1. barium strontium germanide BaSrGe in No. 62, temperature: 300, mass of: Ba, mass: 226.0: Boltzmann equation in r2SCAN, with Ba's mass set to 226 average lattice thermal conductivity at room temperature (BTE, r2SCAN) with the atomic mass of one element changed 0.87 W/mK, largest principal value of the r2SCAN BTE lattice thermal conductivity tensor at room temperature with the mass of one element artificially altered 0.96 W/mK, r2SCAN BTE phonon thermal conductivity κph in the direction of poorest heat conduction at room temperature, with one element assigned a different mass 0.75 W/mK, κL,max/κL,min at room temperature (r²SCAN, BTE, mass of one element modified) 1.29, κ_lat (avg., isotopically pure, 300 K, r2SCAN-BTE, mass of one element modified) 0.88 W/mK, average phonon linewidth-to-frequency ratio at room temperature from the r2SCAN Boltzmann transport equation with the mass of one element modified 2.49 %
2. MgPo in F-43m, temperature: 300, mass of: Mg, mass: 209.0: Boltzmann equation in r2SCAN+rVV10, with Mg's mass set to 209 average lattice thermal conductivity at room temperature (BTE, r2SCAN) with the atomic mass of one element changed 4.54 W/mK, largest principal value of the r2SCAN BTE lattice thermal conductivity tensor at room temperature with the mass of one element artificially altered 4.54 W/mK, r2SCAN BTE phonon thermal conductivity κph in the direction of poorest heat conduction at room temperature, with one element assigned a different mass 4.54 W/mK, κL,max/κL,min at room temperature (r²SCAN, BTE, mass of one element modified) 1.00, κ_lat (avg., isotopically pure, 300 K, r2SCAN-BTE, mass of one element modified) 4.71 W/mK, average phonon linewidth-to-frequency ratio at room temperature from the r2SCAN Boltzmann transport equation with the mass of one element modified 2.11 %
3. zinc antimonide ZnSb₂ in No. 92, temperature: 300, mass of: Zn, mass: 200.0: Boltzmann equation in r2SCAN, with Zn's mass set to 200 average lattice thermal conductivity at room temperature (BTE, r2SCAN) with the atomic mass of one element changed 4.84 W/mK, largest principal value of the r2SCAN BTE lattice thermal conductivity tensor at room temperature with the mass of one element artificially altered 4.97 W/mK, r2SCAN BTE phonon thermal conductivity κph in the direction of poorest heat conduction at room temperature, with one element assigned a different mass 4.58 W/mK, κL,max/κL,min at room temperature (r²SCAN, BTE, mass of one element modified) 1.09, κ_lat (avg., isotopically pure, 300 K, r2SCAN-BTE, mass of one element modified) 4.96 W/mK, average phonon linewidth-to-frequency ratio at room temperature from the r2SCAN Boltzmann transport equation with the mass of one element modified 1.29 %
4. MgNi3O7 in P63, temperature: 300, mass of: Mg, mass: 6.0: Boltzmann equation in r2SCAN, with Mg's mass set to 6 average lattice thermal conductivity at room temperature (BTE, r2SCAN) with the atomic mass of one element changed 27.35 W/mK, largest principal value of the r2SCAN BTE lattice thermal conductivity tensor at room temperature with the mass of one element artificially altered 37.60 W/mK, r2SCAN BTE phonon thermal conductivity κph in the direction of poorest heat conduction at room temperature, with one element assigned a different mass 6.84 W/mK, κL,max/κL,min at room temperature (r²SCAN, BTE, mass of one element modified) 5.49, κ_lat (avg., isotopically pure, 300 K, r2SCAN-BTE, mass of one element modified) 28.92 W/mK, average phonon linewidth-to-frequency ratio at room temperature from the r2SCAN Boltzmann transport equation with the mass of one element modified 0.51 %
5. thulium copper zinc sulfide TmCuZnS₃ in No. 160, temperature: 300, mass of: Cu, mass: 23.0: Boltzmann equation in r2SCAN+rVV10, with Cu's mass set to 23 average lattice thermal conductivity at room temperature (BTE, r2SCAN) with the atomic mass of one element changed 9.08 W/mK, largest principal value of the r2SCAN BTE lattice thermal conductivity tensor at room temperature with the mass of one element artificially altered 9.92 W/mK, r2SCAN BTE phonon thermal conductivity κph in the direction of poorest heat conduction at room temperature, with one element assigned a different mass 7.41 W/mK, κL,max/κL,min at room temperature (r²SCAN, BTE, mass of one element modified) 1.34, κ_lat (avg., isotopically pure, 300 K, r2SCAN-BTE, mass of one element modified) 9.23 W/mK, average phonon linewidth-to-frequency ratio at room temperature from the r2SCAN Boltzmann transport equation with the mass of one element modified 3.01 %
6. P₂Se₂SiZn₃ in No. 115, temperature: 300, mass of: Si, mass: 72.6: Boltzmann equation in r2SCAN+rVV10, with Si's mass set to 72.6 average lattice thermal conductivity at room temperature (BTE, r2SCAN) with the atomic mass of one element changed 16.86 W/mK, largest principal value of the r2SCAN BTE lattice thermal conductivity tensor at room temperature with the mass of one element artificially altered 19.06 W/mK, r2SCAN BTE phonon thermal conductivity κph in the direction of poorest heat conduction at room temperature, with one element assigned a different mass 12.48 W/mK, κL,max/κL,min at room temperature (r²SCAN, BTE, mass of one element modified) 1.53, κ_lat (avg., isotopically pure, 300 K, r2SCAN-BTE, mass of one element modified) 17.79 W/mK, average phonon linewidth-to-frequency ratio at room temperature from the r2SCAN Boltzmann transport equation with the mass of one element modified 0.85 %
7. scandium indium nitride ScIn₁₇N₁₈ in No. 160, temperature: 300, grain: 20, mass of: Sc, mass: 89.0: Boltzmann equation in r2SCAN+rVV10, with Sc's mass set to 89 average lattice thermal conductivity at room temperature (BTE, r2SCAN) with the atomic mass of one element changed 71.81 W/mK, largest principal value of the r2SCAN BTE lattice thermal conductivity tensor at room temperature with the mass of one element artificially altered 80.88 W/mK, r2SCAN BTE phonon thermal conductivity κph in the direction of poorest heat conduction at room temperature, with one element assigned a different mass 67.28 W/mK, κL,max/κL,min at room temperature (r²SCAN, BTE, mass of one element modified) 1.20, κ_lat (avg., isotopically pure, 300 K, r2SCAN-BTE, mass of one element modified) 72.33 W/mK, average phonon linewidth-to-frequency ratio at room temperature from the r2SCAN Boltzmann transport equation with the mass of one element modified 0.22 %
8. BeAs2 in C2/c, temperature: 300, mass of: Be, mass: 35.0: Boltzmann equation in r2SCAN, with Be's mass set to 35 average lattice thermal conductivity at room temperature (BTE, r2SCAN) with the atomic mass of one element changed 30.25 W/mK, largest principal value of the r2SCAN BTE lattice thermal conductivity tensor at room temperature with the mass of one element artificially altered 32.95 W/mK, r2SCAN BTE phonon thermal conductivity κph in the direction of poorest heat conduction at room temperature, with one element assigned a different mass 27.18 W/mK, κL,max/κL,min at room temperature (r²SCAN, BTE, mass of one element modified) 1.21, κ_lat (avg., isotopically pure, 300 K, r2SCAN-BTE, mass of one element modified) 30.25 W/mK, average phonon linewidth-to-frequency ratio at room temperature from the r2SCAN Boltzmann transport equation with the mass of one element modified 0.30 %
9. wurtzite BeSe in No. 186, temperature: 300, mass of: Be, mass: 22.2: Boltzmann equation in r2SCAN, with Be's mass set to 22.2 average lattice thermal conductivity at room temperature (BTE, r2SCAN) with the atomic mass of one element changed 52.63 W/mK, largest principal value of the r2SCAN BTE lattice thermal conductivity tensor at room temperature with the mass of one element artificially altered 53.23 W/mK, r2SCAN BTE phonon thermal conductivity κph in the direction of poorest heat conduction at room temperature, with one element assigned a different mass 51.43 W/mK, κL,max/κL,min at room temperature (r²SCAN, BTE, mass of one element modified) 1.04, κ_lat (avg., isotopically pure, 300 K, r2SCAN-BTE, mass of one element modified) 61.01 W/mK, average phonon linewidth-to-frequency ratio at room temperature from the r2SCAN Boltzmann transport equation with the mass of one element modified 0.39 %
10. DyYO2S in P3m1, temperature: 300, mass of: Dy, mass: 88.9: Boltzmann equation in r2SCAN, with Dy's mass set to 88.9 average lattice thermal conductivity at room temperature (BTE, r2SCAN) with the atomic mass of one element changed 16.33 W/mK, largest principal value of the r2SCAN BTE lattice thermal conductivity tensor at room temperature with the mass of one element artificially altered 18.00 W/mK, r2SCAN BTE phonon thermal conductivity κph in the direction of poorest heat conduction at room temperature, with one element assigned a different mass 12.98 W/mK, κL,max/κL,min at room temperature (r²SCAN, BTE, mass of one element modified) 1.39, κ_lat (avg., isotopically pure, 300 K, r2SCAN-BTE, mass of one element modified) 16.42 W/mK, average phonon linewidth-to-frequency ratio at room temperature from the r2SCAN Boltzmann transport equation with the mass of one element modified 1.10 %
11. lithium aluminum oxide LiAlO₂ in No. 122, temperature: 300, mass of: Al, mass: 10.8: Boltzmann equation in r2SCAN, with Al's mass set to 10.8 average lattice thermal conductivity at room temperature (BTE, r2SCAN) with the atomic mass of one element changed 32.54 W/mK, largest principal value of the r2SCAN BTE lattice thermal conductivity tensor at room temperature with the mass of one element artificially altered 38.57 W/mK, r2SCAN BTE phonon thermal conductivity κph in the direction of poorest heat conduction at room temperature, with one element assigned a different mass 29.53 W/mK, κL,max/κL,min at room temperature (r²SCAN, BTE, mass of one element modified) 1.31, κ_lat (avg., isotopically pure, 300 K, r2SCAN-BTE, mass of one element modified) 33.46 W/mK, average phonon linewidth-to-frequency ratio at room temperature from the r2SCAN Boltzmann transport equation with the mass of one element modified 0.60 %
12. zinc beryllium oxide ZnBeO₂ in No. 122, temperature: 300, mass of: Be, mass: 65.4: Boltzmann equation in r2SCAN, with Be's mass set to 65.4 average lattice thermal conductivity at room temperature (BTE, r2SCAN) with the atomic mass of one element changed 29.67 W/mK, largest principal value of the r2SCAN BTE lattice thermal conductivity tensor at room temperature with the mass of one element artificially altered 31.52 W/mK, r2SCAN BTE phonon thermal conductivity κph in the direction of poorest heat conduction at room temperature, with one element assigned a different mass 25.98 W/mK, κL,max/κL,min at room temperature (r²SCAN, BTE, mass of one element modified) 1.21, κ_lat (avg., isotopically pure, 300 K, r2SCAN-BTE, mass of one element modified) 30.95 W/mK, average phonon linewidth-to-frequency ratio at room temperature from the r2SCAN Boltzmann transport equation with the mass of one element modified 1.21 %
13. BIrO₃ in No. 167, temperature: 300, mass of: Ir, mass: 102.9: Boltzmann equation in r2SCAN, with Ir's mass set to 102.9 average lattice thermal conductivity at room temperature (BTE, r2SCAN) with the atomic mass of one element changed 64.02 W/mK, largest principal value of the r2SCAN BTE lattice thermal conductivity tensor at room temperature with the mass of one element artificially altered 66.12 W/mK, r2SCAN BTE phonon thermal conductivity κph in the direction of poorest heat conduction at room temperature, with one element assigned a different mass 59.81 W/mK, κL,max/κL,min at room temperature (r²SCAN, BTE, mass of one element modified) 1.11, κ_lat (avg., isotopically pure, 300 K, r2SCAN-BTE, mass of one element modified) 64.60 W/mK, average phonon linewidth-to-frequency ratio at room temperature from the r2SCAN Boltzmann transport equation with the mass of one element modified 0.47 %
14. scandium rhodium oxide ScRhO₃ in No. 161, temperature: 300, grain: 20, mass of: Sc, mass: 102.9: Boltzmann equation in r2SCAN, with Sc's mass set to 102.9 average lattice thermal conductivity at room temperature (BTE, r2SCAN) with the atomic mass of one element changed 21.81 W/mK, largest principal value of the r2SCAN BTE lattice thermal conductivity tensor at room temperature with the mass of one element artificially altered 26.33 W/mK, r2SCAN BTE phonon thermal conductivity κph in the direction of poorest heat conduction at room temperature, with one element assigned a different mass 19.55 W/mK, κL,max/κL,min at room temperature (r²SCAN, BTE, mass of one element modified) 1.35, κ_lat (avg., isotopically pure, 300 K, r2SCAN-BTE, mass of one element modified) 21.82 W/mK, average phonon linewidth-to-frequency ratio at room temperature from the r2SCAN Boltzmann transport equation with the mass of one element modified 1.03 %
15. MgBe3Te4 in I-42m, temperature: 300, mass of: Mg, mass: 9.0: Boltzmann equation in r2SCAN, with Mg's mass set to 9 average lattice thermal conductivity at room temperature (BTE, r2SCAN) with the atomic mass of one element changed 19.12 W/mK, largest principal value of the r2SCAN BTE lattice thermal conductivity tensor at room temperature with the mass of one element artificially altered 19.64 W/mK, r2SCAN BTE phonon thermal conductivity κph in the direction of poorest heat conduction at room temperature, with one element assigned a different mass 18.07 W/mK, κL,max/κL,min at room temperature (r²SCAN, BTE, mass of one element modified) 1.09, κ_lat (avg., isotopically pure, 300 K, r2SCAN-BTE, mass of one element modified) 22.03 W/mK, average phonon linewidth-to-frequency ratio at room temperature from the r2SCAN Boltzmann transport equation with the mass of one element modified 0.60 %
16. magnesium aluminum tin phosphide MgAl₂SnP₄ in No. 82, temperature: 300, grain: 20, mass of: Sn, mass: 27.0: Boltzmann equation in r2SCAN, with Sn's mass set to 27 average lattice thermal conductivity at room temperature (BTE, r2SCAN) with the atomic mass of one element changed 44.42 W/mK, largest principal value of the r2SCAN BTE lattice thermal conductivity tensor at room temperature with the mass of one element artificially altered 44.95 W/mK, r2SCAN BTE phonon thermal conductivity κph in the direction of poorest heat conduction at room temperature, with one element assigned a different mass 43.36 W/mK, κL,max/κL,min at room temperature (r²SCAN, BTE, mass of one element modified) 1.04, κ_lat (avg., isotopically pure, 300 K, r2SCAN-BTE, mass of one element modified) 45.33 W/mK, average phonon linewidth-to-frequency ratio at room temperature from the r2SCAN Boltzmann transport equation with the mass of one element modified 0.42 %
17. delafossite CuAlO2 in R-3m, temperature: 300, grain: 20, mass of: Cu, mass: 23.0: Boltzmann equation in r2SCAN, with Cu's mass set to 23 average lattice thermal conductivity at room temperature (BTE, r2SCAN) with the atomic mass of one element changed 67.13 W/mK, largest principal value of the r2SCAN BTE lattice thermal conductivity tensor at room temperature with the mass of one element artificially altered 83.00 W/mK, r2SCAN BTE phonon thermal conductivity κph in the direction of poorest heat conduction at room temperature, with one element assigned a different mass 59.19 W/mK, κL,max/κL,min at room temperature (r²SCAN, BTE, mass of one element modified) 1.40, κ_lat (avg., isotopically pure, 300 K, r2SCAN-BTE, mass of one element modified) 67.66 W/mK, average phonon linewidth-to-frequency ratio at room temperature from the r2SCAN Boltzmann transport equation with the mass of one element modified 1.28 %
18. mercury cadmium selenide HgCd₃Se₄ in No. 215, temperature: 300, mass of: Hg, mass: 65.4: Boltzmann equation in r2SCAN+rVV10, with Hg's mass set to 65.4 average lattice thermal conductivity at room temperature (BTE, r2SCAN) with the atomic mass of one element changed 1.91 W/mK, largest principal value of the r2SCAN BTE lattice thermal conductivity tensor at room temperature with the mass of one element artificially altered 1.91 W/mK, r2SCAN BTE phonon thermal conductivity κph in the direction of poorest heat conduction at room temperature, with one element assigned a different mass 1.91 W/mK, κL,max/κL,min at room temperature (r²SCAN, BTE, mass of one element modified) 1.00, κ_lat (avg., isotopically pure, 300 K, r2SCAN-BTE, mass of one element modified) 1.92 W/mK, average phonon linewidth-to-frequency ratio at room temperature from the r2SCAN Boltzmann transport equation with the mass of one element modified 5.05 %
19. AsGe₂Si₄ in No. 164, temperature: 300, mass of: As, mass: 30.0: Boltzmann equation in r2SCAN+D4, with As's mass set to 30 average lattice thermal conductivity at room temperature (BTE, r2SCAN) with the atomic mass of one element changed 38.53 W/mK, largest principal value of the r2SCAN BTE lattice thermal conductivity tensor at room temperature with the mass of one element artificially altered 55.75 W/mK, r2SCAN BTE phonon thermal conductivity κph in the direction of poorest heat conduction at room temperature, with one element assigned a different mass 4.09 W/mK, κL,max/κL,min at room temperature (r²SCAN, BTE, mass of one element modified) 13.62, κ_lat (avg., isotopically pure, 300 K, r2SCAN-BTE, mass of one element modified) 44.78 W/mK, average phonon linewidth-to-frequency ratio at room temperature from the r2SCAN Boltzmann transport equation with the mass of one element modified 0.30 %
20. CuAu-I ordered InGaAs2 in P-4m2, temperature: 300, mass of: Ga, mass: 114.8: Boltzmann equation in r2SCAN+rVV10, with Ga's mass set to 114.8 average lattice thermal conductivity at room temperature (BTE, r2SCAN) with the atomic mass of one element changed 25.27 W/mK, largest principal value of the r2SCAN BTE lattice thermal conductivity tensor at room temperature with the mass of one element artificially altered 25.77 W/mK, r2SCAN BTE phonon thermal conductivity κph in the direction of poorest heat conduction at room temperature, with one element assigned a different mass 24.27 W/mK, κL,max/κL,min at room temperature (r²SCAN, BTE, mass of one element modified) 1.06, κ_lat (avg., isotopically pure, 300 K, r2SCAN-BTE, mass of one element modified) 25.54 W/mK, average phonon linewidth-to-frequency ratio at room temperature from the r2SCAN Boltzmann transport equation with the mass of one element modified 0.90 %
21. platinum tin oxide PtSn₂O₆ in No. 136, temperature: 300, mass of: Pt, mass: 72.6: Boltzmann equation in r2SCAN, with Pt's mass set to 72.6 average lattice thermal conductivity at room temperature (BTE, r2SCAN) with the atomic mass of one element changed 30.89 W/mK, largest principal value of the r2SCAN BTE lattice thermal conductivity tensor at room temperature with the mass of one element artificially altered 35.95 W/mK, r2SCAN BTE phonon thermal conductivity κph in the direction of poorest heat conduction at room temperature, with one element assigned a different mass 28.36 W/mK, κL,max/κL,min at room temperature (r²SCAN, BTE, mass of one element modified) 1.27, κ_lat (avg., isotopically pure, 300 K, r2SCAN-BTE, mass of one element modified) 32.42 W/mK, average phonon linewidth-to-frequency ratio at room temperature from the r2SCAN Boltzmann transport equation with the mass of one element modified 0.62 %
22. delafossite CoCuO₂ in No. 166, temperature: 300, mass of: Co, mass: 27.0: Boltzmann equation in r2SCAN, with Co's mass set to 27 average lattice thermal conductivity at room temperature (BTE, r2SCAN) with the atomic mass of one element changed 105.82 W/mK, largest principal value of the r2SCAN BTE lattice thermal conductivity tensor at room temperature with the mass of one element artificially altered 112.73 W/mK, r2SCAN BTE phonon thermal conductivity κph in the direction of poorest heat conduction at room temperature, with one element assigned a different mass 92.02 W/mK, κL,max/κL,min at room temperature (r²SCAN, BTE, mass of one element modified) 1.23, κ_lat (avg., isotopically pure, 300 K, r2SCAN-BTE, mass of one element modified) 108.25 W/mK, average phonon linewidth-to-frequency ratio at room temperature from the r2SCAN Boltzmann transport equation with the mass of one element modified 1.60 %
23. tungsten molybdenum sulfide WMoS₄ in No. 187, temperature: 300, mass of: W, mass: 96.0: Boltzmann equation in r2SCAN+rVV10, with W's mass set to 96 average lattice thermal conductivity at room temperature (BTE, r2SCAN) with the atomic mass of one element changed 79.54 W/mK, largest principal value of the r2SCAN BTE lattice thermal conductivity tensor at room temperature with the mass of one element artificially altered 117.59 W/mK, r2SCAN BTE phonon thermal conductivity κph in the direction of poorest heat conduction at room temperature, with one element assigned a different mass 3.45 W/mK, κL,max/κL,min at room temperature (r²SCAN, BTE, mass of one element modified) 34.10, κ_lat (avg., isotopically pure, 300 K, r2SCAN-BTE, mass of one element modified) 88.66 W/mK, average phonon linewidth-to-frequency ratio at room temperature from the r2SCAN Boltzmann transport equation with the mass of one element modified 0.19 %
24. magnesium zinc oxide MgZnO₂ in No. 26, temperature: 300, mass of: Mg, mass: 65.4: Boltzmann equation in r2SCAN, with Mg's mass set to 65.4 average lattice thermal conductivity at room temperature (BTE, r2SCAN) with the atomic mass of one element changed 46.04 W/mK, largest principal value of the r2SCAN BTE lattice thermal conductivity tensor at room temperature with the mass of one element artificially altered 48.72 W/mK, r2SCAN BTE phonon thermal conductivity κph in the direction of poorest heat conduction at room temperature, with one element assigned a different mass 41.69 W/mK, κL,max/κL,min at room temperature (r²SCAN, BTE, mass of one element modified) 1.17, κ_lat (avg., isotopically pure, 300 K, r2SCAN-BTE, mass of one element modified) 51.81 W/mK, average phonon linewidth-to-frequency ratio at room temperature from the r2SCAN Boltzmann transport equation with the mass of one element modified 0.73 %
25. Rb2SnTe4 in Pnma, temperature: 300, mass of: Rb, mass: 132.9: Boltzmann equation in r2SCAN+rVV10, with Rb's mass set to 132.9 average lattice thermal conductivity at room temperature (BTE, r2SCAN) with the atomic mass of one element changed 0.28 W/mK, largest principal value of the r2SCAN BTE lattice thermal conductivity tensor at room temperature with the mass of one element artificially altered 0.32 W/mK, r2SCAN BTE phonon thermal conductivity κph in the direction of poorest heat conduction at room temperature, with one element assigned a different mass 0.23 W/mK, κL,max/κL,min at room temperature (r²SCAN, BTE, mass of one element modified) 1.40, κ_lat (avg., isotopically pure, 300 K, r2SCAN-BTE, mass of one element modified) 0.28 W/mK, average phonon linewidth-to-frequency ratio at room temperature from the r2SCAN Boltzmann transport equation with the mass of one element modified 5.10 %
26. MoP₂S₂ in No. 156, temperature: 300, mass of: P, mass: 80.0: Boltzmann equation in r2SCAN+rVV10, with P's mass set to 80 average lattice thermal conductivity at room temperature (BTE, r2SCAN) with the atomic mass of one element changed 45.51 W/mK, largest principal value of the r2SCAN BTE lattice thermal conductivity tensor at room temperature with the mass of one element artificially altered 67.90 W/mK, r2SCAN BTE phonon thermal conductivity κph in the direction of poorest heat conduction at room temperature, with one element assigned a different mass 0.72 W/mK, κL,max/κL,min at room temperature (r²SCAN, BTE, mass of one element modified) 94.04, κ_lat (avg., isotopically pure, 300 K, r2SCAN-BTE, mass of one element modified) 49.53 W/mK, average phonon linewidth-to-frequency ratio at room temperature from the r2SCAN Boltzmann transport equation with the mass of one element modified 0.30 %
27. Bi2Al4O9 in Pbam, temperature: 300, mass of: Bi, mass: 27.0: Boltzmann equation in r2SCAN, with Bi's mass set to 27 average lattice thermal conductivity at room temperature (BTE, r2SCAN) with the atomic mass of one element changed 11.57 W/mK, largest principal value of the r2SCAN BTE lattice thermal conductivity tensor at room temperature with the mass of one element artificially altered 13.98 W/mK, r2SCAN BTE phonon thermal conductivity κph in the direction of poorest heat conduction at room temperature, with one element assigned a different mass 9.67 W/mK, κL,max/κL,min at room temperature (r²SCAN, BTE, mass of one element modified) 1.45, κ_lat (avg., isotopically pure, 300 K, r2SCAN-BTE, mass of one element modified) 11.66 W/mK, average phonon linewidth-to-frequency ratio at room temperature from the r2SCAN Boltzmann transport equation with the mass of one element modified 1.05 %
28. B₃Nb₂O₁₂Ta in No. 141, temperature: 300, mass of: Ta, mass: 92.9: Boltzmann equation in r2SCAN, with Ta's mass set to 92.9 average lattice thermal conductivity at room temperature (BTE, r2SCAN) with the atomic mass of one element changed 38.73 W/mK, largest principal value of the r2SCAN BTE lattice thermal conductivity tensor at room temperature with the mass of one element artificially altered 45.70 W/mK, r2SCAN BTE phonon thermal conductivity κph in the direction of poorest heat conduction at room temperature, with one element assigned a different mass 35.25 W/mK, κL,max/κL,min at room temperature (r²SCAN, BTE, mass of one element modified) 1.30, κ_lat (avg., isotopically pure, 300 K, r2SCAN-BTE, mass of one element modified) 38.87 W/mK, average phonon linewidth-to-frequency ratio at room temperature from the r2SCAN Boltzmann transport equation with the mass of one element modified 0.63 %
29. Br₂OTa in No. 12, temperature: 300, mass of: O, mass: 4.0: Boltzmann equation in r2SCAN+rVV10, with O's mass set to 4 average lattice thermal conductivity at room temperature (BTE, r2SCAN) with the atomic mass of one element changed 12.36 W/mK, largest principal value of the r2SCAN BTE lattice thermal conductivity tensor at room temperature with the mass of one element artificially altered 21.70 W/mK, r2SCAN BTE phonon thermal conductivity κph in the direction of poorest heat conduction at room temperature, with one element assigned a different mass 0.89 W/mK, κL,max/κL,min at room temperature (r²SCAN, BTE, mass of one element modified) 24.51, κ_lat (avg., isotopically pure, 300 K, r2SCAN-BTE, mass of one element modified) 12.45 W/mK, average phonon linewidth-to-frequency ratio at room temperature from the r2SCAN Boltzmann transport equation with the mass of one element modified 1.30 %
30. BCuO₂ in No. 119, temperature: 300, mass of: B, mass: 27.0: Boltzmann equation in r2SCAN, with B's mass set to 27 average lattice thermal conductivity at room temperature (BTE, r2SCAN) with the atomic mass of one element changed 84.80 W/mK, largest principal value of the r2SCAN BTE lattice thermal conductivity tensor at room temperature with the mass of one element artificially altered 97.84 W/mK, r2SCAN BTE phonon thermal conductivity κph in the direction of poorest heat conduction at room temperature, with one element assigned a different mass 58.73 W/mK, κL,max/κL,min at room temperature (r²SCAN, BTE, mass of one element modified) 1.67, κ_lat (avg., isotopically pure, 300 K, r2SCAN-BTE, mass of one element modified) 93.13 W/mK, average phonon linewidth-to-frequency ratio at room temperature from the r2SCAN Boltzmann transport equation with the mass of one element modified 0.59 %
31. magnesium scandium oxide MgSc₂O₄ in No. 227, temperature: 300, mass of: Mg, mass: 65.4: Boltzmann equation in r2SCAN, with Mg's mass set to 65.4 average lattice thermal conductivity at room temperature (BTE, r2SCAN) with the atomic mass of one element changed 22.00 W/mK, largest principal value of the r2SCAN BTE lattice thermal conductivity tensor at room temperature with the mass of one element artificially altered 22.00 W/mK, r2SCAN BTE phonon thermal conductivity κph in the direction of poorest heat conduction at room temperature, with one element assigned a different mass 22.00 W/mK, κL,max/κL,min at room temperature (r²SCAN, BTE, mass of one element modified) 1.00, κ_lat (avg., isotopically pure, 300 K, r2SCAN-BTE, mass of one element modified) 22.44 W/mK, average phonon linewidth-to-frequency ratio at room temperature from the r2SCAN Boltzmann transport equation with the mass of one element modified 1.32 %
32. magnesium zinc fluoride MgZnF₄ in No. 65, temperature: 300, mass of: Zn, mass: 24.3: Boltzmann equation in r2SCAN, with Zn's mass set to 24.3 average lattice thermal conductivity at room temperature (BTE, r2SCAN) with the atomic mass of one element changed 14.25 W/mK, largest principal value of the r2SCAN BTE lattice thermal conductivity tensor at room temperature with the mass of one element artificially altered 18.96 W/mK, r2SCAN BTE phonon thermal conductivity κph in the direction of poorest heat conduction at room temperature, with one element assigned a different mass 11.63 W/mK, κL,max/κL,min at room temperature (r²SCAN, BTE, mass of one element modified) 1.63, κ_lat (avg., isotopically pure, 300 K, r2SCAN-BTE, mass of one element modified) 14.37 W/mK, average phonon linewidth-to-frequency ratio at room temperature from the r2SCAN Boltzmann transport equation with the mass of one element modified 1.90 %